Calculated properties

EuBe3Al2O7 [Cm] by r2SCAN => volume 9.1 Å³ per atom
OH₃Cl [#160] by PBE => volume 14.6 Å³ per atom
Ca2ZnGe [Amm2] by r2SCAN => volume 25.6 Å³ per atom
DyMgPd₂ [#225] by r2SCAN => volume 18.8 Å³ per atom
La₂AlRhO₆ [#14] by r2SCAN+rVV10 => volume 11.6 Å³ per atom
Cs₂HgSn [#63] by HSE06 => volume 47.6 Å³ per atom
LuFe₄Ge₂ [#58] by PBE => volume 14.2 Å³ per atom
Sr₂CoIrO₆ [#12] by r2SCAN+U => volume 12.5 Å³ per atom